Simulation summary

compound	symmetry	system	method	result
Cu<sub>3</sub>Ni<sub>4</sub>Ti	Fmmm	Ta-for-Ti substitution (TaTi), 1 in 4	BEEF-vdW	density of states within about 0.4 eV of the Fermi level 0.608 states/eV per atom
NbSnS3Se	P3m1	N substituting for S (site 6 of 6), 1 in 18	optB88-vdW	density of states within about 0.4 eV of the Fermi level 0.357 states/eV per atom
Cr<sub>4</sub>Nb<sub>5</sub>Ta<sub>7</sub>	P-43m	-	r²SCAN-L	density of states within about 0.4 eV of the Fermi level 1.269 states/eV per atom
Mn<sub>3</sub>Ge	I4/mmm	neutral Mn on the Ge site (MnGe), 32-atom cell	BLYP	density of states within about 0.4 eV of the Fermi level 0.831 states/eV per atom; spin polarisation near the Fermi level -26.93 %; net spin moment of the cell 7.911 μB; largest spin moment on one atom 2.556 μB
Zr<sub>3</sub>Hf<sub>4</sub>C<sub>3</sub>N<sub>4</sub>	Cm	P-for-C substitution (PC) (site 2 of 3), 1 in 9	r²SCAN+SOC	density of states within about 0.4 eV of the Fermi level 0.247 states/eV per atom
Ni<sub>12</sub>Hf<sub>2</sub>P<sub>7</sub>	P-6	-	PBEsol	density of states within about 0.4 eV of the Fermi level 0.477 states/eV per atom
InCuY	P31m	Fe-for-Cu substitution (FeCu) (next to 3 In and 6 Y), 1 in 9	r²SCAN+rVV10	density of states within about 0.4 eV of the Fermi level 0.469 states/eV per atom; spin polarisation near the Fermi level -8.24 %; net spin moment of the cell 1.993 μB; largest spin moment on one atom 2.674 μB
Al<sub>2</sub>Ta<sub>5</sub>ZrC<sub>4</sub>	P-3m1	W-for-Ta substitution (WTa) (site 3 of 3), 1 in 20	r2SCAN	density of states within about 0.4 eV of the Fermi level 0.241 states/eV per atom
Cu<sub>4</sub>ScP<sub>2</sub>	P4<sub>2</sub>/mnm	neutral P on the Cu site (PCu), 28-atom cell	PBEsol	density of states within about 0.4 eV of the Fermi level 0.257 states/eV per atom
Nb2Si	I4/mcm	-	mBEEF	density of states within about 0.4 eV of the Fermi level 0.654 states/eV per atom
WTi	Pmmn	neutral Ti on the W site (TiW) (next to 12 Ti and 2 W), 32-atom cell	PBEsol	density of states within about 0.4 eV of the Fermi level 1.243 states/eV per atom
orthorhombic CuSe	-	P-for-Se substitution (PSe) (4-fold site), 1 in 18	MS-PBEl	density of states within about 0.4 eV of the Fermi level 0.429 states/eV per atom
SnYMg<sub>14</sub>	P-6m2	neutral Sn on the Mg site (SnMg) (next to 12 Mg), 32-atom cell	r2SCAN	density of states within about 0.4 eV of the Fermi level 0.482 states/eV per atom
BiGaSr	Pnma	-	rev-vdW-DF2	density of states within about 0.4 eV of the Fermi level 0.205 states/eV per atom
In3Ga2PSb4	Imm2	-	r2SCAN	density of states within about 0.4 eV of the Fermi level 0.044 states/eV per atom
Cu<sub>2</sub>SrO<sub>3</sub>	Cmmm	Ag-for-Cu substitution (AgCu), 1 in 12	HSE06	density of states within about 0.4 eV of the Fermi level 0.227 states/eV per atom